Simulation summary

Compound; System; Theory; Remark; Shift of the onset of the O K-edge absorption (relative to the same atom without the defect) [eV]; Shift of the centroid of the O K-edge absorption (relative to the same atom without the defect) [eV]
InGaZnO4 (amorphous, low density, 4.75 g/cm³); "O atom (neighbours Ga at 1.82 Å (which has 4 O), In at 2.10 Å (4 O), In at 2.23 Å (5 O); 3.16 Å from the defect) at an O vacancy (charge +2; the missing O was bonded to 1 In and 2 Zn; nearest metals In at 2.3 Å, Zn at 2.5 Å, Zn at 2.8 Å, Ga at 3.2 Å and Ga at 3.4 Å)"; r²SCAN with half a core hole; "such values missed their lab check; a learned potential made the glass"; -0.98; -0.11